Simulation summary

α-gallium mononitride, nearest-neighbor Mg_Ga–B_Ga pair, ground-state structure at each charge state q; r2SCAN (remark: not checked against measurements); lowest principal value of the force dipole tensor at defect charge q = 0 (positive when it dilates the crystal): -10.9 eV; second-largest principal component of the elastic dipole tensor for charge state 0 (positive if the defect expands the lattice): -5.2 eV; maximum eigenvalue of the elastic dipole tensor Pij for q = 0 (positive = expansive): 1.8 eV
monoclinic hafnium(IV) oxide in P21/c, No. 14, nearest-neighbor Lu_Hf–C_O pair, ground-state structure at each charge state q; DD-r2SCAN (remark: the supercell may bias an open shell's anisotropy; not checked against measurements); lowest principal value of the force dipole tensor at defect charge q = 0 (positive when it dilates the crystal): 4.4 eV; second-largest principal component of the elastic dipole tensor for charge state 0 (positive if the defect expands the lattice): 10.8 eV; maximum eigenvalue of the elastic dipole tensor Pij for q = 0 (positive = expansive): 18.3 eV
wurtzite aluminium nitride, nearest-neighbor O_N–Be_Al pair, ground-state structure at each charge state q; HSE06 (remark: not checked against measurements); lowest principal value of the force dipole tensor at defect charge q = 0 (positive when it dilates the crystal): -7.6 eV; second-largest principal component of the elastic dipole tensor for charge state 0 (positive if the defect expands the lattice): -7.4 eV; maximum eigenvalue of the elastic dipole tensor Pij for q = 0 (positive = expansive): -0.8 eV
4H-SiC in P63mc, Cl on C's site next to N on C's site, in its lowest form at each charge; r2SCAN (remark: not checked against measurements); lowest eigenvalue of the elastic dipole tensor in charge state +1, with the Fermi level at the VBM (positive for lattice expansion): 6.6 eV; intermediate principal value of the force dipole tensor (elastic dipole, positive for dilation of the crystal) in the +1 charge state, EF at the valence band top: 14.4 eV; maximum eigenvalue of the elastic dipole tensor Pij for q = +1 and EF = E_VBM (positive = expansive): 32.9 eV
beta-gallium sesquioxide, nearest-neighbor Sn_Ga–Mg_Ga pair, ground-state structure at each charge state q; HSEsol (remark: not checked against measurements); lowest principal value of the force dipole tensor at defect charge q = 0 (positive when it dilates the crystal): 9.1 eV; second-largest principal component of the elastic dipole tensor for charge state 0 (positive if the defect expands the lattice): 10.5 eV; maximum eigenvalue of the elastic dipole tensor Pij for q = 0 (positive = expansive): 11.4 eV
α-quartz silicon(IV) oxide in P3221, No. 154, nearest-neighbor v_Si–v_O pair, ground-state structure at each charge state q; HSE06 (remark: depends on the cell's size; not checked against measurements); lowest principal value of the force dipole tensor at defect charge q = 0 (positive when it dilates the crystal): -33.7 eV; second-largest principal component of the elastic dipole tensor for charge state 0 (positive if the defect expands the lattice): -9.2 eV; maximum eigenvalue of the elastic dipole tensor Pij for q = 0 (positive = expansive): 15.7 eV